hexagonal close-packed nickel, (0001)-oriented surface, slab thickness = 15.9 Å
functional: LDA
density of states within about 0.2 eV of the Fermi energy: 1.970 states/eV per atom
spin polarization ratio near the Fermi energy: -81.62 %
highest spin moment of any atom: 0.627 Bohr magnetons

TlNi₂S₂ (I4/mmm), (1 0 1)-oriented surface, slab thickness = 7.1 Å
functional: LDA
density of states within about 0.2 eV of the Fermi energy: 0.900 states/eV per atom

AgLi₂Ge (Fm3̄m), (1 1 0)-oriented surface, slab thickness = 8.7 Å
functional: GGA-PBEsol
density of states within about 0.2 eV of the Fermi energy: 0.381 states/eV per atom

hexagonal close-packed ruthenium metal, (101̄0)-oriented surface, slab thickness = 4.7 Å
functional: r²SCAN
density of states within about 0.2 eV of the Fermi energy: 1.292 states/eV per atom

Al₂CuNi (Cm), (0 1 0)-oriented surface, slab thickness = 4.4 Å
functional: BLYP
remark: doubtful
density of states within about 0.2 eV of the Fermi energy: 0.482 states/eV per atom

Pb₂CGe (R3m), (112̄0)-oriented surface, slab thickness = 6.6 Å
functional: r2SCAN+SOC
remark: doubtful
density of states within about 0.2 eV of the Fermi energy: 0.416 states/eV per atom

Cu₂Sb (dicopper antimonide), (001) surface slab, about 12 Å thick, with lead in place of the outermost antimony
functional: rev-vdW-DF2
density of states within about 0.2 eV of the Fermi energy: 0.402 states/eV per atom

AgAuCuSn (P3m1), (11-20) surface, 6.3 Å film
functional: r²SCAN
remark: doubtful: the k-mesh, or the interpolation on it, may be too coarse
density of states within about 0.2 eV of the Fermi energy: 0.341 states/eV per atom

1T-tantalum diselenide (P3̄m1)
functional: LDA
density of states within about 0.2 eV of the Fermi energy: 0.488 states/eV per atom
average Fermi velocity: 5.727 10⁵ m/s

1T-TiTe2 (P-3m1)
functional: r2SCAN+D3(BJ)-ATM+SOC
density of states within about 0.2 eV of the Fermi energy: 0.417 states/eV per atom
average Fermi velocity: 4.509 10⁵ m/s

VNiF (R3m), (11-20) surface, 6.6 Å film
functional: GGA-PBE
density of states within about 0.2 eV of the Fermi energy: 0.957 states/eV per atom

NiAs-type palladium monotelluride, (112̄0)-oriented surface, slab thickness = 4.2 Å
functional: LDA
density of states within about 0.2 eV of the Fermi energy: 1.157 states/eV per atom